Simulation summary

Compound, Space group, Case, Functional, Remark, Result
monoclinic InKP2S7, "C2, No. 5", electron carriers, HSE06 with spin–orbit coupling, -, Seebeck coefficient at 600 K and a carrier concentration of 1e+18 cm⁻³ -695 μV K⁻¹; Seebeck coefficient at 600 K and a carrier concentration of 1e+19 cm⁻³ -497 μV K⁻¹; Seebeck coefficient at 600 K and a carrier concentration of 1e+20 cm⁻³ -299 μV K⁻¹; Seebeck coefficient at 600 K and a carrier concentration of 1e+21 cm⁻³ -106 μV K⁻¹
trigonal Pb3Zn3TeO14P2, "P321, No. 150", electron carriers, HSE06 with spin–orbit coupling, -, Seebeck coefficient at 600 K and a carrier concentration of 1e+18 cm⁻³ -508 μV K⁻¹; Seebeck coefficient at 600 K and a carrier concentration of 1e+19 cm⁻³ -312 μV K⁻¹; Seebeck coefficient at 600 K and a carrier concentration of 1e+20 cm⁻³ -135 μV K⁻¹
ZnBeS2, Pmn21, holes, HSE06 with spin–orbit coupling, -, Seebeck coefficient at 600 K and a carrier concentration of 1e+18 cm⁻³ 612 μV K⁻¹; Seebeck coefficient at 600 K and a carrier concentration of 1e+19 cm⁻³ 414 μV K⁻¹; Seebeck coefficient at 600 K and a carrier concentration of 1e+20 cm⁻³ 219 μV K⁻¹; Seebeck coefficient at 600 K and a carrier concentration of 1e+21 cm⁻³ 82 μV K⁻¹
MgHgCd2Se4, I-42m, holes, r2SCAN with spin–orbit coupling, "The undoped crystal's own electrons and holes change the coefficient by 10 μV/K or more up to 10¹⁸ per cm³ at 900 K, and the second set's often at heavier doping and lower temperature too. Those values hang on the gap, and on giving electrons and holes the same relaxation time. r2SCAN usually makes a gap too narrow. HSE06 gives these bands a gap of 1.50 eV", Seebeck coefficient at 600 K and a carrier concentration of 1e+18 cm⁻³ 633 μV K⁻¹; Seebeck coefficient at 600 K and a carrier concentration of 1e+19 cm⁻³ 435 μV K⁻¹; Seebeck coefficient at 600 K and a carrier concentration of 1e+20 cm⁻³ 246 μV K⁻¹; Seebeck coefficient at 600 K and a carrier concentration of 1e+21 cm⁻³ 105 μV K⁻¹
tetragonal GaAuMg2Se4, "I-42m, No. 121", holes in the valence band, r2SCAN with spin–orbit coupling, "The undoped crystal's own electrons and holes change the coefficient by 10 μV/K or more up to 10¹⁸ per cm³ at 900 K, and the second set's often at heavier doping and lower temperature too. Those values hang on the gap, and on giving electrons and holes the same relaxation time. r2SCAN usually makes a gap too narrow. HSE06 gives these bands a gap of 1.85 eV", Seebeck coefficient at 600 K and a carrier concentration of 1e+18 cm⁻³ 802 μV K⁻¹; Seebeck coefficient at 600 K and a carrier concentration of 1e+19 cm⁻³ 603 μV K⁻¹; Seebeck coefficient at 600 K and a carrier concentration of 1e+20 cm⁻³ 405 μV K⁻¹; Seebeck coefficient at 600 K and a carrier concentration of 1e+21 cm⁻³ 208 μV K⁻¹
tetragonal BeO, "P4_2/mnm, No. 136", electron carriers, HSE06 with spin–orbit coupling, -, Seebeck coefficient at 600 K and a carrier concentration of 1e+18 cm⁻³ -513 μV K⁻¹; Seebeck coefficient at 600 K and a carrier concentration of 1e+19 cm⁻³ -317 μV K⁻¹; Seebeck coefficient at 600 K and a carrier concentration of 1e+20 cm⁻³ -139 μV K⁻¹
orthorhombic MoSrO4, "Cmcm, No. 63", holes in the valence band, r2SCAN with spin–orbit coupling, -, Seebeck coefficient at 600 K and a carrier concentration of 1e+18 cm⁻³ 822 μV K⁻¹; Seebeck coefficient at 600 K and a carrier concentration of 1e+19 cm⁻³ 624 μV K⁻¹; Seebeck coefficient at 600 K and a carrier concentration of 1e+20 cm⁻³ 426 μV K⁻¹; Seebeck coefficient at 600 K and a carrier concentration of 1e+21 cm⁻³ 236 μV K⁻¹
monoclinic Ca3Ge2As4, "P2_1/c, No. 14", holes in the valence band, HSE06, -, Seebeck coefficient at 600 K and a carrier concentration of 1e+18 cm⁻³ 511 μV K⁻¹; Seebeck coefficient at 600 K and a carrier concentration of 1e+19 cm⁻³ 315 μV K⁻¹; Seebeck coefficient at 600 K and a carrier concentration of 1e+20 cm⁻³ 142 μV K⁻¹; Seebeck coefficient at 600 K and a carrier concentration of 1e+21 cm⁻³ 71 μV K⁻¹
beta-Zn2P2O7, "C2/m, No. 12", holes in the valence band, HSE06 with spin–orbit coupling, -, Seebeck coefficient at 600 K and a carrier concentration of 1e+18 cm⁻³ 652 μV K⁻¹; Seebeck coefficient at 600 K and a carrier concentration of 1e+19 cm⁻³ 454 μV K⁻¹; Seebeck coefficient at 600 K and a carrier concentration of 1e+20 cm⁻³ 259 μV K⁻¹; Seebeck coefficient at 600 K and a carrier concentration of 1e+21 cm⁻³ 96 μV K⁻¹
monoclinic HgCu2SiTe2Se2, "C2, No. 5", holes in the valence band, HSE06 with spin–orbit coupling, -, Seebeck coefficient at 600 K and a carrier concentration of 1e+18 cm⁻³ 496 μV K⁻¹; Seebeck coefficient at 600 K and a carrier concentration of 1e+19 cm⁻³ 305 μV K⁻¹; Seebeck coefficient at 600 K and a carrier concentration of 1e+20 cm⁻³ 160 μV K⁻¹; Seebeck coefficient at 600 K and a carrier concentration of 1e+21 cm⁻³ 86 μV K⁻¹
sodalite-type Al6Cd4O12S, -, holes in the valence band, r2SCAN with spin–orbit coupling, "The holes are so heavy that they may hop rather than move in bands, which the calculation assumes", Seebeck coefficient at 600 K and a carrier concentration of 1e+18 cm⁻³ 920 μV K⁻¹; Seebeck coefficient at 600 K and a carrier concentration of 1e+19 cm⁻³ 722 μV K⁻¹; Seebeck coefficient at 600 K and a carrier concentration of 1e+20 cm⁻³ 524 μV K⁻¹; Seebeck coefficient at 600 K and a carrier concentration of 1e+21 cm⁻³ 325 μV K⁻¹
tetragonal Au2BaO4, "I4_1/a, No. 88", holes in the valence band, HSE06 with spin–orbit coupling, -, Seebeck coefficient at 600 K and a carrier concentration of 1e+18 cm⁻³ 818 μV K⁻¹; Seebeck coefficient at 600 K and a carrier concentration of 1e+19 cm⁻³ 620 μV K⁻¹; Seebeck coefficient at 600 K and a carrier concentration of 1e+20 cm⁻³ 423 μV K⁻¹; Seebeck coefficient at 600 K and a carrier concentration of 1e+21 cm⁻³ 232 μV K⁻¹
monoclinic SbTeSe, "C2/m, No. 12", holes in the valence band, r2SCAN with spin–orbit coupling, "The undoped crystal's own electrons and holes change the coefficient by 10 μV/K or more up to 10¹⁹ per cm³ at 300 K, up to 10²⁰ at 600 K and up to 10²⁰ at 900 K, and the second set's often at heavier doping and lower temperature too. Those values, of which some even have their sign reversed, hang on the overlap, and on giving electrons and holes the same relaxation time. r2SCAN can close a real gap. HSE06 gives these bands a gap of 0.21 eV", Seebeck coefficient at 600 K and a carrier concentration of 1e+18 cm⁻³ 8 μV K⁻¹; Seebeck coefficient at 600 K and a carrier concentration of 1e+19 cm⁻³ 32 μV K⁻¹; Seebeck coefficient at 600 K and a carrier concentration of 1e+20 cm⁻³ 173 μV K⁻¹; Seebeck coefficient at 600 K and a carrier concentration of 1e+21 cm⁻³ 113 μV K⁻¹
trigonal Zn2CaAs2, "P-3m1, No. 164", electron carriers, HSE06 with spin–orbit coupling, -, Seebeck coefficient at 600 K and a carrier concentration of 1e+18 cm⁻³ -602 μV K⁻¹; Seebeck coefficient at 600 K and a carrier concentration of 1e+19 cm⁻³ -405 μV K⁻¹; Seebeck coefficient at 600 K and a carrier concentration of 1e+20 cm⁻³ -215 μV K⁻¹; Seebeck coefficient at 600 K and a carrier concentration of 1e+21 cm⁻³ -67 μV K⁻¹
Cu2MgSnSe4, I-4, holes, r2SCAN with spin–orbit coupling, "The undoped crystal's own electrons and holes change the coefficient by 10 μV/K or more up to 10¹⁸ per cm³ at 300 K, up to 10¹⁹ at 600 K and up to 10²⁰ at 900 K, and the second set's often at heavier doping and lower temperature too. Those values, of which some even have their sign reversed, hang on the gap, and on giving electrons and holes the same relaxation time. r2SCAN usually makes a gap too narrow. HSE06 gives these bands a gap of 0.93 eV", Seebeck coefficient at 600 K and a carrier concentration of 1e+18 cm⁻³ -118 μV K⁻¹; Seebeck coefficient at 600 K and a carrier concentration of 1e+19 cm⁻³ 315 μV K⁻¹; Seebeck coefficient at 600 K and a carrier concentration of 1e+20 cm⁻³ 298 μV K⁻¹; Seebeck coefficient at 600 K and a carrier concentration of 1e+21 cm⁻³ 137 μV K⁻¹
monoclinic Zr2Lu2O7, "C2/m, No. 12", electron carriers, r2SCAN with spin–orbit coupling, -, Seebeck coefficient at 600 K and a carrier concentration of 1e+18 cm⁻³ -496 μV K⁻¹; Seebeck coefficient at 600 K and a carrier concentration of 1e+19 cm⁻³ -300 μV K⁻¹; Seebeck coefficient at 600 K and a carrier concentration of 1e+20 cm⁻³ -126 μV K⁻¹